Calculated properties

Crystal; Space group; System; Functional; Remark; Result
rhombohedral Hg5Se4Te; R3m, #160; uniaxial strain ε = -2.4% along [0001]; Stillinger-Weber (force field); -; lowest zone-center optical phonon frequency (negative if imaginary) 24.32 1/cm
cubic La3CSb; Pm-3m, #221; -; LDA; -; "N(E) within ~0.2 eV of EF 0.655 states/eV per atom; isotropic shear modulus μ (Hill approximation) 41.08 GPa; Young's modulus E in the Hill approximation 103.8 GPa; c11 143.9 GPa; c12 37.32 GPa; c44 34.50 GPa"
tetragonal BaRh2Sb2; I4/mmm, #139; -; GGA-PBEsol; without LO-TO splitting; highest phonon wavenumber at q = 0 (without LO–TO splitting) 222 1/cm
rhombohedral EuSnSeTe; R-3m, #166; -; PET-OMat-S (machine-learned potential); without LO-TO splitting; highest phonon wavenumber at q = 0 (without LO–TO splitting) 139 1/cm
cubic MgRuIrGa; F-43m, #216; -; r²SCAN; -; cell volume per atom 14.0 Å³ per atom
tetragonal SrCaMo2O8; I-4, #82; -; PET-OMAD-S (machine-learned potential); -; cell volume per atom 13.6 Å³ per atom
tetragonal Ti3WCN3; P4/mmm, #123; -; r²SCAN; -; formation energy -1.33 eV atom⁻¹
Ti3InSi2; P4/mmm; -; PET-OMAD-S (machine-learned potential); -; "isotropic shear modulus μ (Hill approximation) 37.77 GPa; Young's modulus E in the Hill approximation 103.1 GPa; c11 225.9 GPa; c12 60.88 GPa; c13 90.15 GPa; c33 209.6 GPa"
orthorhombic AlRuGa; Cmcm, #63; -; r²SCAN+SOC; -; cell volume per atom 13.8 Å³ per atom
hexagonal Mo4SnPN2; P-6m2, #187; -; HSE06; -; "c33 327.1 GPa; c44 72.71 GPa; Poisson's ratio (Voigt–Reuss–Hill average) 0.331; vL (polycrystal) 6.132 km/s; polycrystalline transverse sound velocity 3.084 km/s; θD from elastic constants 430.2 K"
tetragonal Mo3Al2; P4/mbm, #127; -; HISS+SOC; -; N(E) within ~0.2 eV of EF 0.560 states/eV per atom
tetragonal In2Ga2AlAs5; I-4m2, #119; -; HISS; -; computed energy gap 1.56 eV
HfTiHg; P4/nmm; -; PET-OMAD-S (machine-learned potential); -; cell volume per atom 19.4 Å³ per atom
tetragonal CuHg2AlS4; I-4, #82; -; rev-vdW-DF2; -; "c11 82.30 GPa; c12 58.82 GPa; c13 55.19 GPa; c33 76.52 GPa"
trigonal TaPd2P2; P-3m1, #164; using the ZrPd2P2 cell parameters; r²SCAN; -; "N(E) within ~0.2 eV of EF 0.495 states/eV per atom; ħω_p (directional average) 4.779 eV; intraband plasma frequency ωp (E ∥ ab) 4.629 eV; Drude ħω_p (c-axis component) 5.064 eV; orientationally averaged ρλ figure of merit 12.36 10⁻¹⁶ Ω m²; basal-plane ρλ 12.90 10⁻¹⁶ Ω m²"
tetragonal YNi2Ga2C; P4/mmm, #123; -; HSE06; -; lowest zone-center optical phonon frequency (negative if imaginary) 103.4 1/cm